## zinc-blende gallium phosphide, Pt replacing Ga, charge +1, spin 1, about Cs symmetry, nucleus: P with 4 Ga at 2.35 to 2.36 Å, 5.96 Å from the atom with the most spin, mean of 2 alike
HSE06 hybrid DFT results
remark: the ground state is unsure; the isotropic part lacks core polarization
isotropic hfcc a(³¹P): 16.8 MHz
³¹P dipolar HFC A_dip (A∥ = A_iso + 2A_dip): 7.37 MHz